At the rev-vdW-DF2 level, MeSO3H adsorbed on bare Cu(111) (coverage 1.14 per nm², intact) shows a shortest bond from adsorbate O to surface Cu of 2.21 Å.
At the r²SCAN+rVV10 level, enol-Hacac adsorbed on clean Cu₂O(111) (adsorbed without dissociation, 0.81/nm²) shows a shortest bond from adsorbate O to surface Cu of 1.85 Å, a d_min(H···O) of O-H···O hydrogen bonds, adsorbate H to acceptor of 1.73 Å, a largest change in d(O–H) from the free to the adsorbed molecule of -0.034 Å, a largest Δd(C-C) on adsorption of -0.013 Å and a largest change in d(C–O) from the free to the adsorbed molecule of 0.012 Å.